First-principles data

[r2SCAN] Ru3CoNi2Al6 (space group Amm2): cell parameter a = 2.963 angstrom, lattice constant b = 5.881 angstrom, lattice parameter c = 17.21 angstrom
[r2SCAN] MgLaAg (space group P-62m): heat of formation = -0.28 eV per atom
[PET-OMAD-S+D3(BJ) (machine-learned potential)] Ge2PtS2Te2 (space group C2/m) (remark: doubtful: it relaxed to a cell whose proportions differ from the given one's by over 8%): lowest zone-center optical phonon frequency (negative if imaginary) = 43.83 cm^-1
[r2SCAN-L] Ti2Sn3S4Se6 (space group Cm), nanosheet, thickness 1 layer: theoretical minimum direct band gap = 0.690 eV
[r2SCAN+D3(BJ)-ATM] ZrAuGa (space group Pnma), (001) surface, film thickness 11.8 Å: DOS within ~0.2 eV of EF = 0.777 states/eV per atom
[r2SCAN] MgHg3ZnTe5 (space group Cm), Se substituting for Te (site 3 of 5), 1 in 15: cell parameter a = 7.870 angstrom, lattice constant b = 4.545 angstrom, lattice parameter c = 18.82 angstrom, average nearest-neighbor distance at the 4-coordinate dopant site = 2.624 angstrom, lattice volume change on a per-atom basis = -1.222 %
[r2SCAN+SOC] Ir2ZnGa (space group P4/mmm): volume = 13.6 Å³/atom
[HSE06] BaAg2SiSTe3 (space group Cm), Sb dopant on a Si site (Sb_Si), 1 out of 4: theoretical width of the largest electronic gap close to EF = 0.580 eV, theoretical ε(lowest unoccupied) − ε(highest occupied) = 0.000 eV
[HSE12s] chalcopyrite ZnSiP2: elastic stiffness constant C44 = 76.28 GPa, Hill-averaged Poisson ratio = 0.240, longitudinal wave speed cL in a polycrystal = 7.133 km/s, transverse sound velocity vt of the polycrystalline aggregate = 4.174 km/s, Debye temperature ΘD from the average sound velocity = 515.5 K; vs observed: Debye temperature 445 K (chalcopyrite, calorimetric, 0 K value, low-temperature specific heat)
[r2SCAN] Co5Ag3 (space group Imm2), (100) surface, film thickness 6.6 Å: net spin moment = 1.22 μB/atom
[HSE06] La3CuO6, thin (110)-oriented layer, with a thickness of about 10 Å, orientation given in the ordered crystal's own axes: IP = 6.13 eV
[RS-DDH] LaZnPO (space group R-3m), Mg substituting for Zn, 1 in 8: theoretical width of the largest electronic gap close to EF = 2.088 eV, theoretical ε(lowest unoccupied) − ε(highest occupied) = 2.088 eV; vs observed: undoped LaZnPO (P4/nmm): band gap 1.5 eV (approximate)
[LDA] RhNiCuZn (space group F-43m), (110) surface, 8.2 Å film: DOS within ~0.2 eV of EF = 1.390 states/eV per atom, spin polarization near EF = -30.86 %, largest on-site spin moment = 0.356 μ_B
[r2SCAN] HfTa2WSi2 (space group Fmm2): DOS within ~0.4 eV of EF = 0.559 states/eV per atom
[HSE06+D3(BJ)] Bi2S2Te (space group R3m), Ti substituting for Bi (next to 3 S and 3 Te), 1 in 14 (remark: doubtful: the result may have an error that comes from the set-up or the analysis): theoretical width of the largest electronic gap close to EF = 0.691 eV
[WC] MgY2ScC (space group P4/mmm), neutral antisite Mg on the Sc sublattice (Mg_Sc), 40-atom supercell, elemental reference states (remark: doubtful: it includes the strain energy of another functional's geometry): E_form = 0.86 eV
[r2SCAN] Y2SbTe (space group P4/mmm): cell parameter a = 4.376 angstrom, lattice parameter c = 6.171 angstrom, mass density = 6.003 g/cm^3, average nearest-neighbor distance ⟨dNN⟩ = 3.086 angstrom, shortest nearest-neighbor distance = 3.086 angstrom
[PBEsol] Ti3NbCo2 (space group P4/mmm): elastic stiffness constant C33 = 205.7 GPa, elastic stiffness constant C44 = 66.21 GPa, Hill-averaged Poisson ratio = 0.368, longitudinal wave speed cL in a polycrystal = 5.905 km/s, transverse sound velocity vt of the polycrystalline aggregate = 2.696 km/s, Debye temperature ΘD from the average sound velocity = 374.8 K
[r2SCAN+SOC] Ba3CaMg (space group Cmcm), (001) surface, 9.3 Å film: surface energy γ = 0.35 J/m²
[MS-PBEl] Cr5B2P (space group Fmmm), Sb dopant on a Cr site (Sb_Cr) (9-fold site), 1 out of 20 (remark: doubtful: it includes the strain energy of another functional's geometry): substitution energy E_sub = 4.67 eV
[PBEsol] CuBC4N4 (space group P-43m), Se dopant on a Cu site (Se_Cu), 1 out of 4: cell parameter a = 5.476 angstrom, average nearest-neighbor distance at the 4-coordinate dopant site = 2.467 angstrom, lattice volume change on a per-atom basis = 5.935 %
[vdW-DF-cx] Cs2NbCl4Br2 (space group I4/mmm): bulk elastic modulus = 19 GPa
[PET-OMAD-S (machine-learned potential)] Mg3ZnCd2S3Se3 (space group Cm): bulk elastic modulus = 54 GPa
[SevenNet-0 (machine-learned potential)] Ca2HfZr3Ir4 (space group C222): volume = 22.6 Å³/atom
[HSE06+D3] TaSe2H (space group R3m), sheet, 2 layers: energy of cleavage = 0.33 J/m²
[HISS+SOC] BaCdBiF (space group P4/nmm), (100) surface, film thickness 4.6 Å (remark: doubtful: it includes the strain energy of another functional's geometry): surface energy γ = 0.42 J/m²
[r2SCAN+rVV10] CaAl2Si2 (space group P63/mmc), neutral Al interstitial, 30-atom cell, from the pure elements: E_form = 1.33 eV
[PBEsol] Sr3IrO6 (space group R-3), Cl dopant on an O site (Cl_O) (site 1 of 2), 1 out of 24 (remark: not the ground state): total magnetic moment per cell = 11 μ_B, largest on-site spin moment = 1.269 μ_B
[r2SCAN] Sc3RuAl3Sn2 (space group P-62m), Lu dopant on a Sc site (Lu_Sc), 1 out of 9: cell parameter a = 6.997 angstrom, lattice parameter c = 4.199 angstrom, average nearest-neighbor distance at the 11-coordinate dopant site = 3.141 angstrom, lattice volume change on a per-atom basis = 0.720 %
[HSE06] GaB5P6 (space group Cm), neutral antisite Ga on the B sublattice (Ga_B) (site 2 of 5), 24-site supercell: theoretical width of the largest electronic gap close to EF = 0.966 eV, theoretical ε(lowest unoccupied) − ε(highest occupied) = 0.966 eV
[PET-MAD-S 1.6 (machine-learned potential)] TaC (space group I4/mmm), neutral Ta vacancy defect (Vac_Ta), C-rich chemical potentials, 32 atoms per supercell, biaxial ε∥ = -1.6% in (001): E_form = 2.28 eV
[r2SCAN] Sc4Ni5Zn (space group P4/mmm), neutral Zn vacancy defect (Vac_Zn), 40-site supercell: DOS within ~0.4 eV of EF = 0.623 states/eV per atom